At the r2SCAN level, amorphous Sn50Al37Zn13 oxide (remark: a learned potential made the glass) shows a static relative permittivity of 13.0.
According to r2SCAN, amorphous In69Sn21Ge10 oxide (remark: a learned potential made the glass) has a static relative permittivity of 14.7.
According to r2SCAN, glassy Si0.76Sr0.24O1.76 (remark: a learned potential made the glass) has a static relative permittivity of 6.26.
At the r2SCAN level, glassy Ge0.08Te0.27S0.65 (remark: a learned potential made the glass) shows a static relative permittivity of 10.7.
According to r2SCAN, glassy Ge0.22Se0.72S0.06 (remark: a learned potential made the glass) has a static relative permittivity of 7.20.
According to r2SCAN, glassy Sn0.43Zn0.35Mg0.22O1.43 (remark: a learned potential made the glass) has a static relative permittivity of 14.1.
According to r2SCAN, glassy silicon boron oxynitride (B/(Si+B) = 0.34, N/(N+O) = 0.39) (remark: a learned potential made the glass) has a static relative permittivity of 4.92.
According to r2SCAN, glassy hafnium silicon aluminum oxynitride (Si/(Hf+Si+Al) = 0.34, Al/(Hf+Si+Al) = 0.11, N/(N+O) = 0.5) (remark: a learned potential made the glass) has a static relative permittivity of 15.1.
According to r2SCAN, amorphous Zr oxide (remark: a learned potential made the glass) has a static relative permittivity of 25.9.
According to r2SCAN, glassy silicon aluminum oxynitride (Al/(Si+Al) = 0.34, N/(N+O) = 0.64) (remark: a learned potential made the glass) has a static relative permittivity of 8.35.
According to r2SCAN, glassy Hf0.58Al0.22Zr0.2O1.89 (remark: a learned potential made the glass) has a static relative permittivity of 17.8.
At the r2SCAN level, glassy Al0.5Te0.5O1.75 (remark: a learned potential made the glass) shows a static relative permittivity of 13.2.
According to r2SCAN, glassy Ge0.25Sb0.2Te0.24Se0.31 (remark: a learned potential made the glass) has a static relative permittivity of 31.4.
According to r2SCAN, glassy hafnium silicon oxynitride (Si/(Hf+Si) = 0.47, N/(N+O) = 0.22) (remark: a learned potential made the glass) has a static relative permittivity of 12.2.
At the r2SCAN level, glassy Ge0.15Te0.08S0.77 (remark: a learned potential made the glass) shows a static relative permittivity of 6.29.
According to r2SCAN, glassy Al0.66Mg0.22Zr0.12O1.45 (remark: a learned potential made the glass) has a static relative permittivity of 11.1.